Q: What does one-shot HSE06 on r2SCAN+rVV10 orbitals and geometries give for a free-standing (111) film of 5 cation layers cut from polar orthorhombic (Pca21) ZrO2 (polar axis c, at -1.5% biaxial strain, with 1 × (OH⁻ added on the positive face and H⁺ added on the negative face) per 44 Å² cell) (remark: not checked against measurements; sensitive to the arrangement of H)?
A: The IP − IP_bare (each from the bulk valence band edge and averaged over both faces) is -0.63 eV.

Q: What does one-shot HSE06 on r2SCAN+rVV10 orbitals and geometries give for a free-standing (101) film of 8 cation layers cut from polar orthorhombic (Pca21) HfO2 (polar axis c, with 1 × (O replaced by 2 F) on each face per 36 Å² cell) (remark: not checked against measurements; it may have no barrier to the lower form; only metastable)?
A: The IP − IP_bare (each from the bulk valence band edge and averaged over both faces) is 1.84 eV.